Compound	Case	Theory	Remark	Energy of the conduction valley at L relative to the band edge (undoped host) [eV]
GaAs (F-43m) with C on 6.25% of the Ga sites (1.4×10²¹ cm⁻³)	periodic array of neutral dopants, at the undoped r2SCAN lattice, no spin-orbit coupling	HSE06 on r²SCAN geometries	not checked against measurements; its carriers are neither clearly free nor bound	0.414